First-principles data

HSE run on Hf1 S2 Se4 Zr2 (P3m1, trigonal) finished: calculated lowest direct bandgap = 1.732 eV, median optical transition energy E_med = 4.496 eV
HSE06+D3 run on C14H12O8S4 (P-1), +2% biaxial strain in the (001) plane finished: calculated lowest direct bandgap = 1.830 eV
DD-PBE0 run on C1 Te2 (Pbcn, orthorhombic), (001) biaxial strain, ε_∥ = +2.4%, ε_⊥ = 0 finished: calculated lowest direct bandgap = 2.128 eV
HSE06+D3(BJ) run on Bi4Sb2Se9 (Cm) finished: calculated lowest direct bandgap = 0.640 eV
HSE06+D3 run on C4H8N2O4 (C2/m, monoclinic), [100]–[010] shear strain: +3.6% finished: calculated lowest direct bandgap = 4.580 eV, E(ε) − E(0) = 0.426 meV/atom, shear stress component = 0.413 GPa
HSE06+D3(BJ) run on CH3N3O2Se (P-1, triclinic), at the lattice parameters of CH3N3O2S finished: calculated lowest direct bandgap = 5.034 eV
HSE run on Ga1 Se3 Y1 (Pnma, orthorhombic) finished: calculated lowest direct bandgap = 1.411 eV
HSEsol run on Ag3 P11 (Cm, monoclinic), pressurized to 4.5 GPa finished: calculated lowest direct bandgap = 1.832 eV
PBEsol+D3 run on CNH6F (R3m, rhombohedral) finished: calculated lowest direct bandgap = 6.798 eV
rev-vdW-DF2 run on Br1 H1 Se1 Ti1 (R3m, rhombohedral), at the lattice parameters of HfSeHBr finished: calculated lowest direct bandgap = 1.110 eV
GGA-PBEsol run on O2 Sc1 (C2/m, monoclinic), biaxially strained by -2.4% in the (001) plane finished: calculated lowest direct bandgap = 3.473 eV
GW (G0W0@r2SCAN) run on As1 Ga5 N2 P2 (Imm2, orthorhombic), [010] axis strained by +2%, remaining dimensions unchanged finished: calculated lowest direct bandgap = 1.321 eV